RPBE//rev-vdW-DF2 gives HCOOH* → CHOH* + O* on Cp-precovered Rh(111) (1.3 Cp/nm²) (supercell area of 1.57 nm²) (remark: any barrier to entering the layer is left out) an E_a,app (from the gas-phase reactant) of 1.21 eV.
optB88-vdW//rev-vdW-DF2 gives the elementary step CH3CH2OH* → CH2CH2OH* + H* on Cl-covered Ru(0001) with 5.9 preadsorbed Cl atoms per nm² (supercell area of 1.02 nm²) (remark: the same calculation in rev-vdW-DF2 missed its lab check on clean surfaces' barriers; the barrier may be too high, as the path starts above the reactants' lowest state; any barrier to entering the layer is left out) an E_a,app (from the gas-phase reactant) of -0.20 eV.
r2SCAN+rVV10//rev-vdW-DF2 gives the elementary step CH3CH2I* → CH2CH2I* + H* on F-covered Mo(110) with 10.7 preadsorbed F atoms per nm² (supercell area of 1.12 nm²) (remark: the same calculation in rev-vdW-DF2 missed its lab check on clean surfaces' barriers; the layer has a lower arrangement that the search missed; the barrier may be too high, as the path starts above the reactants' lowest state; the layer rearranges into a higher form than its reference, and a lower one may exist; any barrier to entering the layer is left out) an E_a,app (from the gas-phase reactant) of -0.18 eV.